DFT results

## monoclinic HfO<sub>2</sub> (P2<sub>1</sub>/c, monoclinic), H<sub>i</sub>-O<sub>i</sub> complex, charge-state-specific ground-state geometry
DD-r2SCAN results
remark: not checked against measurements
algebraically smallest eigenvalue of P<sub>ij</sub>, the elastic dipole tensor, in the +1 charge state with E<sub>F</sub> at the valence-band edge (positive if the crystal expands): 0.8 eV
intermediate principal value of the elastic dipole tensor (positive = expansive) for charge state +1, Fermi level at the VBM: 4.3 eV
P<sub>1</sub> in the +1 charge state for E<sub>F</sub> = E<sub>v</sub> (elastic dipole principal values ordered P<sub>1</sub> ≥ P<sub>2</sub> ≥ P<sub>3</sub>, positive for dilatation of the crystal): 9.3 eV

## bare Cu(111), phenylphosphonic acid adsorbed, 0.88 nm² cell, gas at 10 Pa
transition-state theory on rev-vdW-DF2//r2SCAN+rVV10 results
remark: this method missed its lab check on desorption
base-10 logarithm of the equilibrium fractional coverage of the intact adsorbate at 250 °C, without reactions: -4.1